compound, method, remark, result
CO₂_ads → CO_ads + O_ads on aluminum-terminated theta-phase CuAl₂(001), RPBE//rev-vdW-DF2, the surface itself rearranges; the saddle is mainly another motion than the bond's breaking, energy barrier for the surface reaction from the adsorbed initial state 0.41 eV; transition-state energy referenced to the vapour-phase reactant -0.28 eV
the reaction CHC* → CH* + C* on Si-terminated tetragonal WSi2(112), RPBE//rev-vdW-DF2, a much lower path may exist, energy barrier for the surface reaction from the adsorbed initial state 2.09 eV